First-principles data

1. wurtzite GaN [P63mc], Ca on Ga's site next to Cd on Ga's site, charge -1, spin 1/2, about Cs symmetry, nucleus: Ga with 4 N at 1.90 to 1.96 Å, 3.55 Å from the atom with the most spin, mean of 2 alike: PBEsol on HSE06 geometries C_Q(⁶⁹Ga) -11.3 MHz, N↑ − N↓ in the atom's Voronoi cell -0.001 electrons